Calculated properties

SnAlSeS in No. 46
functional: revTPSS
remark: doubtful: it includes the strain energy of another functional's geometry
enthalpy of mixing ΔH_mix from the I4/mcm end members AlSnS2 and AlSnSe2: -0.638 meV atom⁻¹